First-principles data

Calculations on an O atom (bonded to 2 In and 1 Ga; 3.81 Å from the defect) at an O vacancy holding one H (charge +1; as H on metal; the missing O was bonded to 1 Ga and 2 Zn; nearest metals Ga at 1.8 Å, Zn at 2.1 Å, Zn at 2.8 Å, In at 3.1 Å and Ga at 3.7 Å) in amorphous InGaZnO4 of low density (4.75 g/cm³) with r2SCAN (remark: not checked against measurements; a learned potential made the glass; without the cell's charged background, about 0.2 eV higher per unit of positive charge; with the core hole its sign may differ) yield an initial-state O 1s binding-energy shift (relative to its element's mean in the defect-free film) of 0.34 eV and an initial-state O 1s binding-energy shift (relative to the same atom without the defect) of 0.08 eV.